First-principles data

## monoclinic Ni$_{5}$Al$_{3}$Si$_{7}$ (C2)
r²SCAN results
net magnetic moment μ: 0.00 μ_B/atom

## orthorhombic NdScTe$_{3}$ (Cmcm)
LDA results
remark: 4f moments left out
net magnetic moment μ: 0.00 μ_B/atom

## tetragonal gold(I) iodide (P4$_{2}$/ncm)
r²SCAN+rVV10 results
net magnetic moment μ: 0.00 μ_B/atom

## marcasite ruthenium diphosphide
r²SCAN+rVV10 results
net magnetic moment μ: 0.00 μ_B/atom

## KYTiO4 (Pnma)
r²SCAN results
net magnetic moment μ: 0.00 μ_B/atom

## ThSnF8 (Pmm2)
r²SCAN+rVV10 results
net magnetic moment μ: 0.00 μ_B/atom

## half-Heusler NbRuSb (F-43m)
r²SCAN+rVV10 results
net magnetic moment μ: 0.00 μ_B/atom

## monoclinic CsInZr$_{2}$O$_{6}$ (C2/m)
r²SCAN+rVV10 results
net magnetic moment μ: 0.00 μ_B/atom

## orthorhombic KAgMg$_{2}$Cl$_{6}$ (Pmc2$_{1}$)
r²SCAN+rVV10 results
net magnetic moment μ: 0.00 μ_B/atom

## YTeS (Cmce)
r²SCAN results
net magnetic moment μ: 0.00 μ_B/atom

## rhombohedral magnesium orthotellurate (R$\bar{3}$)
r²SCAN results
net magnetic moment μ: 0.00 μ_B/atom

## Nd2Os2SnC (Immm)
r²SCAN results
remark: 4f moments left out
net magnetic moment μ: 0.00 μ_B/atom

## Zr2Ir6Pt7Al5 (P4/mmm)
r²SCAN results
net magnetic moment μ: 0.00 μ_B/atom

## monoclinic tritin tetroxide (P2$_{1}$/c)
r²SCAN+rVV10 results
net magnetic moment μ: 0.00 μ_B/atom

## tetragonal Hf$_{2}$Ir (I4/mcm)
r²SCAN results
net magnetic moment μ: 0.00 μ_B/atom

## orthorhombic Mn$_{3}$Ni$_{4}$Sb$_{3}$ (Imm2)
r²SCAN results
net magnetic moment μ: 1.24 μ_B/atom

## hexagonal LiBeSi (P6$_{3}$/mmc)
GGA-PBE results
net magnetic moment μ: 0.00 μ_B/atom

## triclinic NaAlGe$_{2}$O$_{6}$ (P1)
r²SCAN results
net magnetic moment μ: 0.00 μ_B/atom

## cubic LiPtAlSi (F$\bar{4}$3m)
r²SCAN results
net magnetic moment μ: 0.00 μ_B/atom

## MgCu4Sn-type LaMgNi$_{4}$
r²SCAN+rVV10 results
net magnetic moment μ: 0.12 μ_B/atom

## orthorhombic Ru$_{2}$Os$_{10}$B$_{15}$ (Cmcm)
r²SCAN results
net magnetic moment μ: 0.00 μ_B/atom

## monoclinic Zr$_{4}$Ir$_{2}$In$_{5}$ (P2/m)
r²SCAN results
net magnetic moment μ: 0.00 μ_B/atom

## ScW2 (Fd-3m)
GGA-PBEsol results
net magnetic moment μ: 0.00 μ_B/atom

## TlHfSeS (P3m1)
r²SCAN+rVV10 results
net magnetic moment μ: 0.00 μ_B/atom